Simulation summary

Formula  Symmetry  Case  Theory  Remark  Result
Sn3O4  P21/c  Si_Sn center (3-fold site), 1 of 12 replaced  r2SCAN+rVV10  -  substitution energy E_sub -0.58 eV
ZnPVO5  C2/c  neutral v_P center, 32 atoms per supercell, pure elements as reference  r2SCAN+D3(BJ)  -  E_form 5.06 eV
wolframite-type ScTaO4  P2/c  In substituting for Ta, 1 in 8  AM05  -  total spin moment ms of the cell 1.996 Bohr magnetons; largest single-site spin moment (m_max) 0.532 Bohr magnetons
Lu2Ge2O7  C2/m  neutral V_O center (site 2 of 3), 33 atoms per supercell, pure elements as reference  DFT-PBEsol  -  E_form 4.18 eV
RuPt  P4/nmm  (110) surface, 5.7 Å film  DFT-HSE06  doubtful: it includes the strain energy of another functional's geometry  surface energy 2.76 J/m^2
Ti3LiO6  R3  neutral V_Li center, periodic cell with 40 atoms  DFT-r2SCAN  -  mean outward relaxation of the nearest neighbours around the defect 0.070 angstrom; greatest distance moved by any host atom 0.085 angstrom
In5Hf4Mg  P4/mmm  (1 0 1) surface plane, film thickness 6.1 Å  DFT-PBEsol  -  surface energy 1.50 J/m^2
Ti2NbVO8  Imm2  (100) surface, 9.8 Å film  DFT-HSE06  -  calculated band gap 0.00 eV
Li12As2BiP  Imm2  -  DFT (LDA)  doubtful: the gap is so narrow that the bands may be inverted  electron effective mass m* 0.27 m_e
Pd2ZrSi2  Cmc21  (0 1 0) surface plane, film thickness 22.4 Å  DFT-HSE06  -  D(E) averaged from about 0.2 eV below to about 0.2 eV above EF 0.323 states/eV per atom
BaMgPdAl  R3m  Pb substituting for Al, 1 in 8  DFT-r2SCAN  -  substitution energy E_sub -0.17 eV
BiCoAsO5  P-1  neutral Li_i center, periodic cell with 32 atoms  DFT-r2SCAN  -  greatest distance moved by any host atom 0.285 angstrom
Ca2NbPt3Ge4  C222  Al substituting for Ge (site 3 of 3), 1 in 12  PET-OMat-S (machine-learned potential)  -  substitution energy E_sub 0.54 eV
USrO4  R-3m  Cl_O center (10-fold site), 1 of 16 replaced  DFT-PBEsol  -  lattice parameter a 4.057 angstrom; lattice constant c 18.18 angstrom; avg. dopant–NN distance (10 neighbors) 2.699 angstrom; relative change in mean atomic volume 6.974 %
padmaite (BiPdSe)  -  Pt_Pd center, 1 of 8 replaced  optB88-vdW  -  D(E) averaged from about 0.4 eV below to about 0.4 eV above EF 0.420 states/eV per atom
YTe2  P4/nmm  (1 0 0) surface plane, film thickness 15.3 Å  HSE12s  doubtful: it includes the strain energy of another functional's geometry  surface energy 0.40 J/m^2